Computed values

1. hexagonal pentatitanium trisilicide (space group P6_3/mcm), vanadium diffusing by the vacancy mechanism, on Ti's site, paired with a vacancy of Ti, rich limits set by the pure elements or spontaneous vacancies, ignoring other compounds: PBEsol on r²SCAN geometries (remark: the same calculation in r2SCAN missed its lab check; diffusion in real samples may be far faster) activation energy of diffusion with equilibrium vacancies (Ti-rich) 6.06 eV, activation energy of diffusion with equilibrium vacancies (Si-rich) 4.72 eV